| Crystal | Symmetry | System | Theory | Remark | Magnetic moment [μB per atom] | experiment |
|---|---|---|---|---|---|---|
| Mn4P2O9 | Pnma | - | DFT-PBEsol | - | 1.3 | - |
| Sr₂RuFeO₆ | C2/m, #12 | +0.5% strain applied along the [100] axis | DFT (r2SCAN) | - | 0.8 | - |
| Ru₃RhCo₆ | P3m1, #156 | +1.5% strain applied along the [11̄00] axis | DFT (r2SCAN) | doubtful | 1.1 | - |
| FePt₃Ni₂ | P1, #1 | atomic ordering with P1 symmetry | DFT (LDA) | - | 0.9 | - |
| MnCo₂ | Fd3̄m, #227 | in the TiCo₂ lattice | DFT-PBEsol | - | 2.2 | - |
| ZnV₂O₄ | R3m, #160 | ferromagnetic | MS1 | - | 0.5 | - |
| BaSrTiRuO₆ | F4̄3m, #216 | +1.5% strain applied along the [111] axis | DFT-PBEsol | - | 0.2 | - |
| CeBiO₂Te | P2₁/m, #11 | - | LDA (VWN) | - | 0.2 | - |
| post-perovskite diiron trioxide | Cmcm, #63 | (001)-plane biaxial strain: -1.6% | DFT-PBEsol | - | 1.2 | unstrained Fe2O3 (γ, defect spinel, Fd-3m): saturation moment per atom = 0.5 μB |
| MnCoNi2 | Pmmm | -0.75% biaxial strain in the (001) plane | DFT-PBEsol | - | 0.0 | - |
| KDyTe₂ | R3̄m, #166 | - | DFT (LDA) | - | 1.2 | - |
| PuGe₂ | C2/c, #15 | - | DFT (LDA) | - | 0.0 | - |
| TaWMo2Co12 | P-6m2 | - | optPBE-vdW | - | 0.2 | - |
| americium diiodide | P2₁/c, #14 | - | HISS | - | 2.3 | - |
| Ce₂Ru₂Al₂C | C2/m, #12 | - | r²SCAN+SOC | - | 0.2 | - |
| MnNi5Ga4 | P4/mmm | - | optB86b-vdW | - | 0.4 | - |
| Mn₂FeAl₅ | Amm2, #38 | - | AM05 | - | 0.7 | - |
| DyRu2Si2 | I4/mmm | - | DFT (r2SCAN) | - | 1.0 | - |
| Ir₂Co₇Ni | P3m1, #156 | pressurized to 5 GPa | DFT (LDA) | - | 1.1 | - |
| plutonium(III) chloride | - | 2D slab | DFT (r2SCAN) | - | 1.2 | - |
| MnCoZn₄ | Immm, #71 | - | DFT-PBEsol | - | 0.7 | - |
| cubic lanthanum cobaltate | Pm3̄m, #221 | - | DFT-PBEsol | doubtful | 0.3 | LaCoO3 (phase not stated): saturation moment per atom = 0.12 μB (10 K, tensile-strained epitaxial film on LSAT(110), magnetization curve) |
| Ni₅Cu | P4/mmm, #123 | - | SCAN | - | 0.6 | - |
| SrMnIrAs₂ | F222, #22 | -0.8% strain applied along the [001] axis | optPBE-vdW | - | 0.0 | - |
| CrRu₅Si₄ | P4/mmm, #123 | - | hybrid DFT (HSE06) | not the ground state | 0.3 | - |
| CrMo₂O₈ | P3̄m1, #164 | - | SCAN | - | 0.2 | - |
| V₄Se₇S | P3m1, #156 | ferromagnetic | MS-PBEl | - | 0.4 | - |
| Ti₃VSe₃Te₅ | P3m1, #156 | - | hybrid DFT (HSE06) | - | 0.1 | - |
| CoPd₄In₅ | P4/mmm, #123 | - | MS-B86bl | - | 0.1 | - |
| Fe2Pd7 | P-31m | - | DFT (r2SCAN) | - | 1.0 | - |
| χ-WCo₃ | - | (101̄0)-plane biaxial strain: +0.8% | hybrid DFT (HSE06) | - | 0.6 | - |
| VMo₂TaSe₈ | P3m1, #156 | -0.75% strain applied along the [112̄0] axis | mBEEF | - | 0.1 | - |